* Ba2IrZnO6 (space group #225), at 6 GPa: HSE06 (remark: not the ground state) largest on-site spin moment 1.384 Bohr magnetons
* TiMoN (space group #157): vdW-DF-C09 density of states within about 0.2 eV of the Fermi energy 0.481 states/eV per atom